First-principles data

| Compound | Symmetry | Theory | Result |
|---|---|---|---|
| zinc-blende GaAs | F-43m | DFT-r2SCAN | ⟨q$_{Bader}$⟩(Ga) 0.76 e; ⟨q$_{Bader}$⟩(As) -0.76 e |
| ZrPd9Al2 | P4/mmm | DFT-r2SCAN | ⟨q$_{Bader}$⟩(Zr) 1.82 e; ⟨q$_{Bader}$⟩(Pd) -0.57 e; ⟨q$_{Bader}$⟩(Al) 1.67 e |
| Zr$_{2}$ZnN | P6$_{3}$/mmc | DFT-r2SCAN | ⟨q$_{Bader}$⟩(Zr) 1.55 e; ⟨q$_{Bader}$⟩(Zn) -1.12 e; ⟨q$_{Bader}$⟩(N) -1.98 e |
| L12 Pt3Sn | Pm-3m | DFT-r2SCAN | ⟨q$_{Bader}$⟩(Pt) -0.42 e; ⟨q$_{Bader}$⟩(Sn) 1.25 e |
| Sr$_{2}$ZnTe$_{2}$F$_{2}$ | P-4m2 | DFT-r2SCAN | ⟨q$_{Bader}$⟩(Sr) 1.62 e; ⟨q$_{Bader}$⟩(Zn) 0.59 e; ⟨q$_{Bader}$⟩(Te) -1.04 e; ⟨q$_{Bader}$⟩(F) -0.88 e |
| Mn$_{2}$AuC | R-3m | DFT-r2SCAN | ⟨q$_{Bader}$⟩(Mn) 1.03 e; ⟨q$_{Bader}$⟩(Au) -0.65 e; ⟨q$_{Bader}$⟩(C) -1.41 e |
| Y$_{8}$PSe$_{3}$S$_{4}$ | R-3m | DFT-r2SCAN | ⟨q$_{Bader}$⟩(Y) 1.73 e; ⟨q$_{Bader}$⟩(P) -2.14 e; ⟨q$_{Bader}$⟩(Se) -1.56 e; ⟨q$_{Bader}$⟩(S) -1.75 e |
| La$_{4}$Pt$_{3}$Ga$_{16}$ | P4/mmm | DFT-r2SCAN | ⟨q$_{Bader}$⟩(La) 1.33 e; ⟨q$_{Bader}$⟩(Pt) -1.33 e; ⟨q$_{Bader}$⟩(Ga) -0.08 e |